DFT results

With r²SCAN, we obtain for Mn5Si3-type Si₃Y₅ (element: Si) a surface energy of the lowest termination of the easiest face of 1.18 J/m² and a share of Si in the easiest face as seen from above of 38 %.